Computed values

[DFT (r2SCAN)] amorphous In-Ga-Zn oxide (In:Ga:Zn = 1:1:2), Ga atom (bonded to 4 O; 3.00 Å from the defect) at an O vacancy (charge +2; the missing O was bonded to 1 In and 2 Ga; nearest metals In at 2.2 Å, Ga at 3.0 Å, Ga at 3.0 Å, Zn at 3.1 Å and Ga at 3.4 Å) (remark: such values missed their lab check; a learned potential made the glass): quadrupole coupling C_Q of ⁷¹Ga = 25.2 MHz, field-gradient asymmetry η = 0.50